DFT results

We ran GGA-PBEsol on AsGa3P2 (space group P3m1) ((0001) biaxial strain, ε = -2.25%) and found that its lowest optical phonon at the zone centre (negative if imaginary) is 60.66 cm⁻¹, its mean lattice thermal conductivity at 300 K is 40.53 W/(m K), its lattice thermal conductivity across the c axis at 300 K is 44.05 W/(m K), its lattice thermal conductivity along the c axis at 300 K is 33.49 W/(m K) and its mean lattice thermal conductivity at 300 K with a single isotope of each element is 41.99 W/(m K).
We ran HSEsol on GaGeSrZn2 (space group Fmm2) and found that its volume is 19.7 Å³/atom.